First-principles data

Calculations on ordered InSbS1.5Se1.5 (space group R3m) with r²SCAN+D3(BJ) yield a length of lattice vector a of 3.934 Å, a unit cell dimension c of 55.56 Å, a ρ_calc of 5.393 g/cc, an average distance from each atom to its closest neighbor of 2.682 Å, a distance from antimony to the closest atom in its first coordination shell of 2.653 Å and a maximum distance from Sb to its first-shell neighbors of 2.982 Å.
Calculations on Nb2Sc5O12 (space group C2/m) (-1% equibiaxial strain in (100)) with r²SCAN yield a length of lattice vector a of 11.73 Å, a unit-cell edge length b of 5.565 Å, a unit cell dimension c of 6.967 Å, a ρ_calc of 4.603 g/cc, an average distance from each atom to its closest neighbor of 2.040 Å and a distance from scandium to the closest atom in its first coordination shell of 2.042 Å.
Calculations on ZrSe2Br2 (space group C2/m) (-1.2% equibiaxial strain in (001)) with HSE06+D3 yield a length of lattice vector a of 6.703 Å, a unit-cell edge length b of 12.28 Å, a unit cell dimension c of 7.285 Å, a ρ_calc of 4.864 g/cc, an average distance from each atom to its closest neighbor of 2.545 Å and a distance from zirconium to the closest atom in its first coordination shell of 2.703 Å.
Calculations on Cu4PdSb (space group F-43m) (at 12 GPa) with r²SCAN yield a length of lattice vector a of 6.752 Å, a ρ_calc of 10.41 g/cc, an average distance from each atom to its closest neighbor of 2.519 Å, a distance from copper to the closest atom in its first coordination shell of 2.379 Å, a maximum distance from Cu to its first-shell neighbors of 2.395 Å and a volume change of -6.968 %.
Calculations on Nb2S (space group P4/nmm) with r²SCAN+D3(BJ) yield a length of lattice vector a of 3.331 Å, a unit cell dimension c of 9.140 Å, a ρ_calc of 7.133 g/cc, an average distance from each atom to its closest neighbor of 2.565 Å, a distance from niobium to the closest atom in its first coordination shell of 2.524 Å and a maximum distance from Nb to its first-shell neighbors of 3.331 Å.
Calculations on CsInBr2 (space group R-3m) with r²SCAN yield a length of lattice vector a of 4.955 Å, a unit cell dimension c of 23.92 Å, a ρ_calc of 3.991 g/cc and an average distance from each atom to its closest neighbor of 3.432 Å.
Calculations on NbWB2 (space group Pmc21) with r²SCAN yield a length of lattice vector a of 3.132 Å, a unit-cell edge length b of 4.602 Å, a unit cell dimension c of 6.020 Å, a ρ_calc of 11.42 g/cc and an average distance from each atom to its closest neighbor of 2.109 Å.
With HSE06, we obtain for Zn3BeO4 (space group I-42m) (at 2.5 GPa) a length of lattice vector a of 4.365 Å, a unit cell dimension c of 8.588 Å, a ρ_calc of 5.463 g/cc, an average distance from each atom to its closest neighbor of 1.773 Å, a distance from beryllium to the closest atom in its first coordination shell of 1.658 Å and a maximum distance from Be to its first-shell neighbors of 1.658 Å.